Calculations on a two-dimensional (2D) nanosheet of BiSbTe₃ [R3m] (number of layers: 3) with r²SCAN+D4 (remark: doubtful) yield an electron affinity of 4.38 eV.
With GGA-PBE, we obtain for the (001) surface of TiGeSi [C2/c] (8.7 Å film) a mean distance to the nearest neighbour of 2.537 Å, a distance between the film's outermost nuclei of 6.971 Å and a shortest distance between two atoms of 2.445 Å.
Calculations on GaAs with PBE+D3(BJ) yield a calculated smallest direct gap of 0.417 eV. Experiment gives GaAs (F-43m) a band gap of 1.42 eV (300 K, bulk).
With GGA-PBE, we obtain for a (101̄0) slab of CdZrN₂ [R3̄m] (d_slab = 3.8 Å) (remark: doubtful: it includes the strain energy of another functional's geometry) a surface energy of 1.24 J/m2.
Calculations on a (0 0 1) slab of MnRuP₂ [P2₁/m] (d_slab = 6.0 Å) with GGA-PBE (remark: doubtful: it includes the strain energy of another functional's geometry) yield a surface energy of 2.05 J/m2.
Calculations on arsenic on the sulfur site (AsS) (next to 3 Cd and 1 Hg) in ordered Cd₀.₅Hg₀.₅S [R3m] (sublattice concentration 1/14) with MACE-MPA-0 (machine-learned potential) yield a substitution energy of 1.28 eV.
Calculations on SrCaZn4P4 [C2/m] with r²SCAN+D3(BJ)-ATM yield a calculated smallest direct gap of 1.377 eV.
With GGA-PBE, we obtain for ordered Mg₀.₅Zn₀.₅Se [P3m1] a lattice constant a of 4.147 Å and a lattice constant c of 6.787 Å.
Calculations on the (10-10) surface of 4H-Ge [P63/mmc] (6.9 Å film, hydrogen-capped) with GGA-PBEsol yield an ionization potential of 4.49 eV.
Calculations on Ag₃In [Fmmm] with r²SCAN yield a density of states within about 0.4 eV of the Fermi level of 0.273 states/eV per atom.
With PW91, we obtain for Ga₂Al₂AsP₃ [Fmm2] a volume of 21.7 Å³/atom.
With GGA-PBEsol, we obtain for Ta₂W₂C₃N [Fmm2] an energy of mixing from TaWN2 and TaWC2 in the Pmm2 structure of -129.9 meV/atom.
With GGA-PBEsol, we obtain for bcc Ag a density of states within about 0.4 eV of the Fermi level of 0.274 states/eV per atom, an elastic constant C11 of 107.9 GPa, an elastic constant C12 of 118.7 GPa and an elastic constant C44 of 68.12 GPa.
Calculations on a (0 0 1) slab of Ga₂Ge₂O₇ [C2/c] (d_slab = 4.6 Å) with HSE06@PBE yield an electron affinity of 3.78 eV.
With GGA-PBE, we obtain for a (112̄0) slab of ordered LiCl₀.₅I₀.₅ [R3̄m] (d_slab = 8.0 Å) an electron affinity of 2.07 eV.
With HSE06@PBE, we obtain for a (1 1 0) slab of orthorhombic tridymite (SiO₂) [C222₁] (d_slab = 4.4 Å) an ionization potential of 9.74 eV. Experimentally, SiO2 (amorphous) has an ionisation energy of 9.4 eV.